- BaNbP2O8 (C2/m), neutral O vacancy (site 1 of 3), 36-atom cell, from the pure elements: hybrid DFT (HSE06) (remark: doubtful: it includes the strain energy of another functional's geometry) formation energy E_f 4.53 eV
- Ga3InS4 (R3m, rhombohedral), neutral In vacancy, 32 atoms per supercell, pure elements as reference: r2SCAN+D3(BJ) formation energy E_f 3.63 eV
- AuAg3 (C2/m), neutral Ag vacancy (next to 8 Ag and 4 Au), 36-atom cell, Ag-rich: DFT-PBEsol formation energy E_f 0.97 eV
- Cd3MgSe4 (P3m1, trigonal), neutral Cd vacancy (site 2 of 3), 32 atoms per supercell, pure elements as reference: hybrid DFT (HSE06) (remark: doubtful: it includes the strain energy of another functional's geometry) formation energy E_f 4.32 eV
- Y8As3Te4Se (R-3m, rhombohedral), neutral Se interstitial, 32 atoms per supercell, pure elements as reference: hybrid DFT (HSE06) (remark: doubtful: it includes the strain energy of another functional's geometry) formation energy E_f 1.22 eV
- InAuO2 (R-3m, rhombohedral), neutral In antisite on the Au site, 28 atoms per supercell, pure elements as reference: MACE-MPA-0 (machine-learned potential) formation energy E_f -1.18 eV
- Fe2Ce5B6 (R-3m, rhombohedral), neutral Ce vacancy (17-fold site), 52 atoms per supercell, pure elements as reference: r2SCAN+rVV10 (remark: doubtful: this method may have relaxed the cell to another structure than the given one) formation energy E_f 1.88 eV
- CsRbAg2HfSe4 (P2), neutral Hf-on-Ag antisite (site 2 of 2), 36-atom cell, from the pure elements: hybrid DFT (HSE06) (remark: doubtful: it includes the strain energy of another functional's geometry) formation energy E_f 0.91 eV
- Sn4Cu11Ni (Pmm2, orthorhombic), neutral C interstitial defect, 32 atoms per supercell, pure elements as reference: AM05 (remark: doubtful: it includes the strain energy of another functional's geometry) formation energy E_f 2.91 eV
- FeTi2O5 (P-1), neutral Ti vacancy, 32-atom cell, from the pure elements: r2SCAN+rVV10 formation energy E_f 6.37 eV
- Al6PtSr (P4/mmm, tetragonal), neutral Sr interstitial, 32 atoms per supercell, pure elements as reference: revTPSS (remark: doubtful: it includes the strain energy of another functional's geometry) formation energy E_f 2.29 eV
- Ba2Au (I4/mmm), neutral Ba interstitial, 27-atom cell, Ba-rich: DFT (r2SCAN) formation energy E_f 2.16 eV
- Sc14HfTi (Amm2), neutral Sc vacancy (site 1 of 7), 32-atom cell, from the pure elements: hybrid DFT (HSE06) (remark: doubtful: it includes the strain energy of another functional's geometry) formation energy E_f 1.78 eV
- Zn3Ir2Ti3 (P-62m, hexagonal), neutral Ir antisite on the Ti site, 24 atoms per supercell, pure elements as reference: DFT (r2SCAN) formation energy E_f 1.03 eV
- Zn5AgCa2 (P2_1/m, monoclinic), neutral Ag interstitial, 32 atoms per supercell, pure elements as reference: DFT-PBEsol formation energy E_f 0.28 eV
- RhIrTiMg (F-43m, cubic), neutral Ir antisite on the Mg site, 32 atoms per supercell, pure elements as reference: MACE-MPA-0 (machine-learned potential) formation energy E_f 2.08 eV